Calculated properties

Compound  System  Theory  Remark  Result
a-Si3N4 with 4.3 NH2/nm² and 4.3 NH/nm²  reaction C5HF6O2* + H2 → Hhfac + H* at a full inhibitor layer of hexafluoroacetylacetone (enol) (bound by Hhfac + NH2* → C5HO2F6* + NH3; 1.7 per nm²), surface cell area 1.16 nm², p = 10 Pa  transition-state theory on ωB97M-V//r2SCAN+rVV10  r2SCAN+rVV10 missed its lab check on layers' densities and losses; its edge-sharing tetrahedra may be unusually reactive; one patch of a glass that a learned potential made; the slab has a lower form  Arrhenius activation energy of the surface reaction starting from the adsorbed state at 250 °C 2.29 eV; log10(k/s⁻¹) from the adsorbed state at 250 °C -13.2; common logarithm of the rate coefficient for the reverse process (per second) at 250 °C -2.3; −kB d ln k_des/d(1/T) of the gaseous product at 250 °C 0.64 eV; log10 k_des (k_des in s⁻¹) for the gaseous product at 250 °C 11.4; log10 of the reaction probability per surface collision at 250 °C -25.4
amorphous HfO2 with 6.7 OH per nm²  reaction Ru(tmm)(CO)3 → Ru(tmm)(CO)2* + CO (Ru(tmm)(CO)3 = tricarbonyl(trimethylenemethane)ruthenium) at a full inhibitor layer of ethanol (bound by EtOH + OH* → C2H5O* + H2O; 5.9 per nm²), less one molecule per cell,, 1.19 nm² cell, gas at 10 Pa  transition-state theory on HSE06-D3(BJ)//r2SCAN+rVV10  not checked against measurements; one patch of a glass that a learned potential made; with estimated vibrations  Arrhenius activation energy of the surface reaction starting from the adsorbed state at 250 °C 2.46 eV; log10(k/s⁻¹) from the adsorbed state at 250 °C -10.5; common logarithm of the rate coefficient for the reverse process (per second) at 250 °C 11.2; −kB d ln k_des/d(1/T) of the gaseous product at 250 °C 0.33 eV; log10 k_des (k_des in s⁻¹) for the gaseous product at 250 °C 10.7; log10 of the reaction probability per surface collision at 250 °C -23.2
a-SiO2 with an OH site density of 4.1 sites/nm²  reaction O-H* + Zr(NMe2)4 → O-Zr(NMe2)3* + HNMe2 (Zr(NMe2)4 = tetrakis(dimethylamido)zirconium) at a full inhibitor layer of (dimethylamino)trimethylsilane (bound by SiMe3(NMe2) + H* → SiC3H9* + C2H7N; 2.8 per nm²), less one molecule per cell,, surface cell area 1.45 nm², p = 10 Pa  transition-state theory on ωB97M-V//r2SCAN+rVV10  not checked against measurements; from a constrained structure, not a true saddle; one patch of a glass that a learned potential made; the slab has a lower form; with estimated vibrations  Arrhenius activation energy of the surface reaction starting from the adsorbed state at 250 °C 0.18 eV; log10(k/s⁻¹) from the adsorbed state at 250 °C 8.1; common logarithm of the rate coefficient for the reverse process (per second) at 250 °C -0.2; log10 of the reaction probability per surface collision at 250 °C -3.8
O-Ru(PhEt)(Et-chd·H)* on a-Al2O3 (7.2 OH per nm²), formed by reaction of Ru(PhEt)(Et-chd) with O-H*  reaction Ru(PhEt)(Et-chd·H)* + H2 → Ru(Et-chd·H)(H2)* + PhEt (with further changes of bonds), surface cell area 1.11 nm², p = 10 Pa  transition-state theory on HSE06-D3(BJ)//r2SCAN+rVV10  not checked against measurements; a higher saddle may lie on the way; a lower path may exist; one patch of a glass that a learned potential made; the slab has a lower form  Arrhenius activation energy of the surface reaction starting from the adsorbed state at 250 °C 0.22 eV; log10(k/s⁻¹) from the adsorbed state at 250 °C 9.5; log10 of the reaction probability per surface collision at 250 °C -2.9
clean Ru(0001)  reaction HfCp(NMe2)3 → C11H22HfN3* + H* (by C-H scission; HfCp(NMe2)3 = (cyclopentadienyl)tris(dimethylamido)hafnium) at a full inhibitor layer of trichloro(propyl)silane (bound by Si(nPr)Cl3 → SiC3H7Cl* + 2 Cl*; 1.3 per nm²), surface cell area 1.57 nm², p = 10 Pa  transition-state theory on optB88-vdW//r2SCAN+rVV10  not checked against measurements; the inhibitors move aside, over an unknown barrier; with estimated vibrations  Arrhenius activation energy of the surface reaction starting from the adsorbed state at 250 °C 1.15 eV; log10(k/s⁻¹) from the adsorbed state at 250 °C 2.0; common logarithm of the rate coefficient for the reverse process (per second) at 250 °C 8.0; log10 of the reaction probability per surface collision at 250 °C 0.0
clean W(110)  reaction [C4H10O3Si]H* + MoCl5 → [C4H10O3Si]MoCl4* + HCl at a full inhibitor layer of butyltrihydroxysilane (bound by Si(nBu)(OH)3 → SiC4H11O3* + ½ H2; 5.4 per nm²), surface cell area 1.48 nm², p = 10 Pa  transition-state theory on optB88-vdW//r2SCAN+rVV10  not checked against measurements; each molecule is taken to wait as the bound ion; from a constrained structure, not a true saddle; the adsorbed precursor is ionized, so this holds only at about one per cell; with estimated vibrations  Arrhenius activation energy of the surface reaction starting from the adsorbed state at 400 °C 2.45 eV; log10(k/s⁻¹) from the adsorbed state at 400 °C -7.0